First-principles data

Q: What does r²SCAN give for Al3PSb2 [#156] (at 4.5 GPa)?
A: The calculated E_gap is 0.82 eV.

Task: estimate the TASK result for Ga2Mg3O6 [#160] (-2.4% biaxial strain in the (0001) plane).
Answer: calculated E_gap 4.83 eV

Task: estimate the HSE06 result for Ru3Zr5 [#123] (-0.75% uniaxial strain along [110]).
Answer: calculated E_gap 0.00 eV

Q: What does r²SCAN+rVV10 give for Ca4ZnAg [I422]?
A: The calculated E_gap is 0.00 eV.